DFT results

Within r²SCAN+rVV10 with HSE06 band edges, the gadolinium orthogallate (001) (Pnma)/Rb2PtS2(001) (Immm) heterojunction (remark: 4f levels left out) is found to have a valence offset (film less substrate) of -4.08 eV and a conduction offset (film less substrate) of -0.670 eV.

the rubidium chloride (110) (Fm-3m)/CaZn2P2(10-11) (P-3m1) heterojunction was studied in r²SCAN+rVV10 with HSE06 band edges, where its valence offset (film less substrate) equals -4.13 eV and its conduction offset (film less substrate) equals 0.669 eV.

Within r²SCAN+rVV10 with HSE06 band edges, the silver cobalt oxide (10-10) (P63/mmc)/germanium dioxide (110) (P42/mnm) heterojunction is found to have a valence offset (film less substrate) of 2.31 eV and a conduction offset (film less substrate) of 1.35 eV.

Within r²SCAN+rVV10 with HSE06 band edges, the iron monosilicide (110) (P213)/magnesium heptaboride (011) (Imma) heterojunction is found to have a valence offset (film less substrate) of 0.323 eV and a conduction offset (film less substrate) of -0.375 eV.

the antimony trisulfide (100) (Pnma)/iron disulfide (100) (Pa-3) heterojunction was studied in r²SCAN+rVV10 with HSE06 band edges, where its valence offset (film less substrate) equals 0.467 eV and its conduction offset (film less substrate) equals 0.0132 eV.

Within r²SCAN+rVV10 with HSE06 band edges, the AlInN2(010) (Pmc21) [wurtzite (10-10)]/zinc oxide (0001)A (P63mc) heterojunction, fit 3 is found to have a valence offset (film less substrate) of 0.716 eV and a conduction offset (film less substrate) of 0.710 eV.

the MgPSe3(0001) (R-3)/magnesium stannide (111) (Fm-3m) heterojunction was studied in r²SCAN+rVV10 with HSE06 band edges, where its valence offset (film less substrate) equals -2.38 eV and its conduction offset (film less substrate) equals 0.584 eV.

P-3m1 La2O3(01-11) on I4/mmm La2O2Te(101) was studied in r²SCAN+rVV10 with HSE06 band edges, where its valence offset (film less substrate) equals -2.58 eV and its conduction offset (film less substrate) equals 0.0790 eV.

Within r²SCAN+rVV10 with HSE06 band edges, R-3m Ba2NF(10-14) on Cc Ga2Se3(010) is found to have a valence offset (film less substrate) of 0.323 eV and a conduction offset (film less substrate) of 0.106 eV.

Within r²SCAN+rVV10 with HSE06 band edges, the BiCuS2(001) (Pnma)/tantalum oxynitride (111) (P21/c) heterojunction is found to have a valence offset (film less substrate) of 1.30 eV and a conduction offset (film less substrate) of -0.579 eV.

the lanthanum oxyfluoride (100) (P4/nmm)/tin dioxide (100) (P42/mnm) heterojunction was studied in r²SCAN+rVV10 with HSE06 band edges, where its valence offset (film less substrate) equals 0.489 eV and its conduction offset (film less substrate) equals 4.03 eV.

Fm-3m Li2O(111) on P63mc ZnO(0001)A was studied in r²SCAN+rVV10 with HSE06 band edges, where its valence offset (film less substrate) equals -0.757 eV and its conduction offset (film less substrate) equals 3.39 eV.

Within r²SCAN+rVV10 with HSE06 band edges, the AlGaAs2(100) (P-4m2) [zincblende (110)]/copper germanium selenide (010) (Cc) heterojunction is found to have a valence offset (film less substrate) of -0.381 eV and a conduction offset (film less substrate) of 0.886 eV.

the aluminum phosphide (100) (F-43m)/molybdenum diselenide (0001) (P63/mmc) heterojunction, fit 2 was studied in r²SCAN+rVV10 with HSE06 band edges, where its valence offset (film less substrate) equals -0.384 eV and its conduction offset (film less substrate) equals 0.480 eV.

the hafnium oxide (110) (Fm-3m)/cobalt chromite (110) (Fd-3m) heterojunction was studied in r²SCAN+rVV10 with HSE06 band edges, where its valence offset (film less substrate) equals -1.21 eV and its conduction offset (film less substrate) equals 0.370 eV.

Within r²SCAN+rVV10 with HSE06 band edges, the tellurium(10-10) (P3121)/cadmium selenide (110) (F-43m) heterojunction, fit 2 is found to have a valence offset (film less substrate) of 1.25 eV and a conduction offset (film less substrate) of 0.270 eV.